Calculated properties

V4CoZn (P4/mmm, no. 123) by LDA (remark: doubtful: it includes the strain energy of another functional's geometry) → formation energy from the elements -0.04 eV/atom
Au8SeF6 (R-3) by r2SCAN → formation energy from the elements -0.52 eV/atom
RuSi2 (P4/mmm, no. 123) by RPA@PBEsol (remark: doubtful: it includes the strain energy of another functional's geometry) → formation energy from the elements -0.36 eV/atom; vs experiment: RuSi2 (phase not stated): formation enthalpy -16 kcal/mol, or -0.231 eV/atom (298 K)
ZrWAg (P4/nmm, no. 129) by PET-OMAD-S (machine-learned potential) → formation energy from the elements -0.04 eV/atom
AlIn3O6 (R3) by PBEsol → formation energy from the elements -1.95 eV/atom
Ga7NP3As3 (R3m, no. 160) by PBEsol → formation energy from the elements -0.26 eV/atom
Cs2CaGeCl6 (Fm-3m, no. 225) by HSE06 → formation energy from the elements -1.87 eV/atom
InAlGa2P2Bi2 (Amm2, no. 38) by HSE06 → formation energy from the elements -0.16 eV/atom
CsBiSTe (R3m) by r2SCAN+SOC → formation energy from the elements -0.74 eV/atom
Ag2Hf2NbPO10 (C2, no. 5) by MACE-MPA-0 (machine-learned potential) → formation energy from the elements -2.53 eV/atom
MgZn2P2 (P-3m1) by SevenNet-l3i5 (machine-learned potential) → formation energy from the elements -0.39 eV/atom
BGa4P4Sb (R3m, no. 160) by LDA → formation energy from the elements -0.11 eV/atom